formula	case	theory	remark	total magnetization of the cell [μ_B]	largest on-site spin moment [μ_B]
BiSiTe3	lead replacing bismuth in a sheet, 1 in 6	DFT-LDA	doubtful	0.000	0.000